Calculated properties

1. wz-AlN with a cation-site Sc concentration of 50%, (0001) film at -1% biaxial strain, one quasi-random Al24Sc24N48 cell, uniform polarization reversal through the layered hexagonal structure: DFT (r2SCAN) spontaneous polarization (half the charge switched along c) 96.8 μC/cm²
2. wz-AlN with a cation-site B concentration of 20.8%, stress-free, one quasi-random Al38B10N48 cell, uniform polarization reversal through the layered hexagonal structure: r²SCAN+rVV10 spontaneous polarization (half the charge switched along c) 145.8 μC/cm², mean travel of the anions relative to the cations 1.146 Å, effective charge of an anion over its travel -2.97 e